DFT results

Crystal & Space group & Method & High-frequency dielectric constant \\
\hline
HgNb$_{2}$O$_{6}$ & No. 12 & r2SCAN & 4.80 \\